{"formula": "tetragonal WPt2In intermetallic", "sg": "P4/mmm, No. 123", "xc": "HSE12s+SOC", "density of states N(E) averaged over approximately EF ± 0.2 eV [states/eV per atom]": 0.423}
{"formula": "Al2Zr2Zn", "sg": "I4/mmm", "xc": "r2SCAN+rVV10", "density of states N(E) averaged over approximately EF ± 0.2 eV [states/eV per atom]": 0.755}